Simulation summary

With RPBE-D3//r2SCAN+rVV10, we obtain for As(NMe2)3 adsorbed on α-cristobalite SiO2(101) with 4.9 single silanols per nm² (coverage 0.61 per nm², intact) (remark: the same calculation in r2SCAN+rVV10 missed its lab check) an adsorption energy, defined as E(adsorbate/surface) − E(surface) − E(free adsorbate) of -0.94 eV.

Calculations on C2H4* on Si-terminated Mo5Si3(110) with rev-vdW-DF2 (remark: this method missed its lab check) yield an energy of adsorption (negative = exothermic) of -1.45 eV and a formation energy relative to CH4(g) and H2(g) of 0.91 eV.

Calculations on AlMe3 adsorbed on fluorinated wurtzite ZnO(10-10), with 11.9 F per nm² (0.75 intact molecules per nm²) with ωB97M-V//r2SCAN+rVV10 (remark: not checked against measurements; counts from the monomer, though the vapour can be largely dimers; the surface is metastable, as it has a lower form; a bond of the surface opens) yield an adsorption energy, defined as E(adsorbate/surface) − E(surface) − E(free adsorbate) of -1.55 eV.

With rev-vdW-DF2, we obtain for (CH3)3SiN(CH3)2 adsorbed on bare Pt(111) (0.94 intact molecules per nm²) (remark: the same calculation in r2SCAN+rVV10 missed its lab check) an adsorption energy, defined as E(adsorbate/surface) − E(surface) − E(free adsorbate) of -1.24 eV.

Calculations on Al(CH3)3 on Ge(111) with every top-layer Ge atom capped by one Cl (0.80 intact molecules per nm²) with rev-vdW-DF2//r2SCAN+rVV10 (remark: not checked against measurements; counts from the monomer, though the vapour can be largely dimers) yield an adsorption energy, defined as E(adsorbate/surface) − E(surface) − E(free adsorbate) of -0.33 eV.

With RPBE//rev-vdW-DF2, we obtain for BCl3/Mo(321) (remark: the same calculation in rev-vdW-DF2 missed its lab check; some starts fell apart, so it may be short-lived) an energy of adsorption (negative = exothermic) of -1.30 eV and an energy of formation from HCl(g), BH3(g) and H2(g) of -3.43 eV.

Calculations on Si2H6 adsorbed on Si(100)-(2×1), with one Cl on each dimer atom (coverage 0.85 per nm², intact) with HSE06-D3//r2SCAN+rVV10 (remark: not checked against measurements; at best metastable, as a reacted form is lower in r2SCAN+rVV10) yield an adsorption energy, defined as E(adsorbate/surface) − E(surface) − E(free adsorbate) of -0.30 eV.

Calculations on WF6 adsorbed on diamond(100)-(2×1) with one H on each dimer atom (0.99 intact molecules per nm²) with RPBE-D3//r2SCAN+rVV10 (remark: not checked against measurements; the gap nearly closes, so it's sensitive to the cell and method) yield an adsorption energy, defined as E(adsorbate/surface) − E(surface) − E(free adsorbate) of -0.32 eV.

Calculations on AlMe3 adsorbed on fluorinated bixbyite In2O3(111), with 3.4 bridging F per nm² (0.56 intact molecules per nm²) with ωB97M-V//r2SCAN+rVV10 (remark: not checked against measurements; counts from the monomer, though the vapour can be largely dimers; at best metastable, as a reacted form is lower in r2SCAN+rVV10) yield an adsorption energy, defined as E(adsorbate/surface) − E(surface) − E(free adsorbate) of -2.06 eV.

With ωB97M-V//r2SCAN+rVV10, we obtain for Hf(NEt2)4 adsorbed on β-Si3N4(0001) with 6.0 NH2 and 6.0 NH per nm² (0.67 intact molecules per nm²) (remark: not checked against measurements) an adsorption energy, defined as E(adsorbate/surface) − E(surface) − E(free adsorbate) of -1.10 eV.

Calculations on H2S on a (2×2)-O overlayer at hcp hollows on Ru(0001), θ_O = 1/4 ML (0.99 intact molecules per nm²) with r2SCAN+rVV10 (remark: not checked against measurements) yield an adsorption energy, defined as E(adsorbate/surface) − E(surface) − E(free adsorbate) of -1.41 eV.

With r2SCAN+rVV10, we obtain for adsorption structure of SiH4 on bare, non-hydroxylated α-Al2O3(1-102) (0.82 intact molecules per nm²) (remark: not checked against measurements) an adsorption energy, defined as E(adsorbate/surface) − E(surface) − E(free adsorbate) of -0.90 eV.

With HSE06-D3//r2SCAN+rVV10, we obtain for AlMe3 adsorbed on fluorinated bixbyite Y2O3(111), with 9.3 F per nm² (coverage 0.52 per nm², intact) (remark: not checked against measurements; one of several forms of this termination; counts from the monomer, though the vapour can be largely dimers) an adsorption energy, defined as E(adsorbate/surface) − E(surface) − E(free adsorbate) of -2.30 eV.

With RPBE-D3//r2SCAN+rVV10, we obtain for acetic acid adsorbed on bare Si0.5Ge0.5(100), with buckled dimers (p(2×2)) (0.82 intact molecules per nm²) (remark: the same calculation in r2SCAN+rVV10 missed its lab check; one random arrangement of the alloy) an adsorption energy, defined as E(adsorbate/surface) − E(surface) − E(free adsorbate) of -0.91 eV.

With r2SCAN+rVV10, we obtain for BuOH adsorbed on amorphous Si2N2O with 1.7 NH2, 3.4 OH and 3.4 NH per nm² (0.85 intact molecules per nm²) (remark: not checked against measurements; one small patch, and a learned potential made the glass; the surface is metastable, as it has a lower form) an adsorption energy, defined as E(adsorbate/surface) − E(surface) − E(free adsorbate) of -1.13 eV.

With r2SCAN+rVV10//rev-vdW-DF2, we obtain for SiCl3OC(CH3)(CHC(CH3)(O)) adsorbed on Si-terminated IrSi(011) (axes b < a < c) (remark: the same calculation in rev-vdW-DF2 missed its lab check; a lower, chelated state may have been missed) an energy of adsorption (negative = exothermic) of -2.53 eV and a ΔEf (references: CH4(g), H2O(g), SiH4(g), HCl(g), H2(g)) of 0.50 eV.

Calculations on SiH2 adsorbed on bare monoclinic ZrO2(-111) (coverage 0.75 per nm², intact) with RPBE-D3//r2SCAN+rVV10 (remark: not checked against measurements; a bond of the surface opens) yield an adsorption energy, defined as E(adsorbate/surface) − E(surface) − E(free adsorbate) of -1.75 eV.

With r2SCAN+rVV10//rev-vdW-DF2, we obtain for CH3NCCH2 adsorbed on Al/Ni-terminated NiAl(110) (remark: the same calculation in rev-vdW-DF2 missed its lab check) an energy of adsorption (negative = exothermic) of -2.21 eV and an energy of formation from CH4(g), NH3(g) and H2(g) of 3.48 eV.

With optB88-vdW//rev-vdW-DF2, we obtain for MoCl5 adsorbed on Si-terminated hexagonal MoSi2(10-11) (remark: the same calculation in rev-vdW-DF2 missed its lab check; the surface itself rearranges) an energy of adsorption (negative = exothermic) of -3.00 eV and an E_f [reference phases: Mo(s), HCl(g), H2(g)] of -4.02 eV.

With r2SCAN+rVV10//rev-vdW-DF2, we obtain for Cu(iPr-amd) adsorbed on Al-terminated θ-CuAl2(001) precovered with 21.9 Cu per nm² (1.83 nm² cell, iPr-amd: N,N'-diisopropylacetamidinate) (remark: the same calculation in rev-vdW-DF2 missed its lab check on clean surfaces; the surface itself rearranges; the layer rearranges into a lower form than its reference; the layer is metastable) an energy of adsorption (negative = exothermic) of -5.24 eV and an adsorption energy relative to that on the clean surface (positive = destabilized) of -0.56 eV.

Calculations on SiMe3(NMe2) adsorbed on bare monoclinic HfO2(001) (coverage 0.95 per nm², intact) with r2SCAN+rVV10 (remark: not checked against measurements; the surface is metastable, as it has a lower form; a bond of the surface opens) yield an adsorption energy, defined as E(adsorbate/surface) − E(surface) − E(free adsorbate) of -1.58 eV.

With HSE06-D3//r2SCAN+rVV10, we obtain for tBuOH adsorbed on hydroxylated anatase TiO2(001), with 4.7 terminal OH per nm² (0.78 intact molecules per nm²) (remark: not checked against measurements; the real surface's reconstruction is left out) an adsorption energy, defined as E(adsorbate/surface) − E(surface) − E(free adsorbate) of -0.92 eV.

Calculations on TiCl4 adsorption complex on hydroxylated rutile SnO2(110) (4.7 terminal OH/nm², 4.7 bridging OH/nm²) (0.78 intact molecules per nm²) with r2SCAN+rVV10 (remark: not checked against measurements; depends on the slab's thickness) yield an adsorption energy, defined as E(adsorbate/surface) − E(surface) − E(free adsorbate) of -1.03 eV.

With r2SCAN+rVV10, we obtain for EtNH2 adsorbed on bare TiN(100) (0.86 intact molecules per nm²) (remark: this method missed its lab check) an adsorption energy, defined as E(adsorbate/surface) − E(surface) − E(free adsorbate) of -1.15 eV.

Calculations on MeOH adsorbed on bare cubic TaN(100), distorted (0.65 intact molecules per nm²) with RPA@PBEsol//r2SCAN+rVV10 (remark: not checked against measurements; the thin slab distorts; the surface is metastable, as it has a lower form) yield an adsorption energy, defined as E(adsorbate/surface) − E(surface) − E(free adsorbate) of -1.02 eV.

With r2SCAN+rVV10, we obtain for GaCl3 adsorbed on bare NiSi(010), in the setting Pnma, whose b is the shortest axis (coverage 0.89 per nm², intact) (remark: not checked against measurements; partly dissociated, with a bond stretched by over 18%; the thin slab distorts; counts from the monomer, though the vapour can be largely dimers; the surface is metastable, as it has a lower form; at best metastable, as a reacted form is lower in r2SCAN+rVV10) an adsorption energy, defined as E(adsorbate/surface) − E(surface) − E(free adsorbate) of -2.85 eV.

With vdW-DF2, we obtain for SiH3(NiPr2) adsorbate on a clean RuAl(110) substrate (1.00 intact molecules per nm²) (remark: the same calculation in r2SCAN+rVV10 missed its lab check; at best metastable, as a reacted form is lower in r2SCAN+rVV10) an adsorption energy, defined as E(adsorbate/surface) − E(surface) − E(free adsorbate) of -0.60 eV.

Calculations on SiH2Cl2(ads) on freestanding ML-WS2 (0.72 intact molecules per nm²) with ωB97M-V//r2SCAN+rVV10 (remark: not checked against measurements) yield an adsorption energy, defined as E(adsorbate/surface) − E(surface) − E(free adsorbate) of -0.40 eV.

Calculations on CO on Al/Co-terminated CoAl(110) with RPBE//rev-vdW-DF2 (remark: the same calculation in rev-vdW-DF2 missed its lab check) yield an energy of adsorption (negative = exothermic) of -1.90 eV and an energy of formation from CH4(g), H2O(g) and H2(g) of 0.82 eV.

Calculations on HCN adsorbed on Si-terminated ZrSi2(021) (axes c < a < b) with r2SCAN+rVV10//rev-vdW-DF2 (remark: the same calculation in rev-vdW-DF2 missed its lab check) yield an energy of adsorption (negative = exothermic) of -1.93 eV and an energy of formation from CH4(g), NH3(g) and H2(g) of 1.65 eV.

With RPBE-D3//r2SCAN+rVV10, we obtain for RuCp2 adsorbed on bare monoclinic WO3(001) (coverage 0.92 per nm², intact) (remark: not checked against measurements; the gap nearly closes, so it's sensitive to the cell and method) an adsorption energy, defined as E(adsorbate/surface) − E(surface) − E(free adsorbate) of -0.85 eV.

Calculations on H2S adsorbed on bare Cu(100) (coverage 0.99 per nm², intact) with r2SCAN+rVV10 (remark: this method missed its lab check) yield an adsorption energy, defined as E(adsorbate/surface) − E(surface) − E(free adsorbate) of -0.67 eV.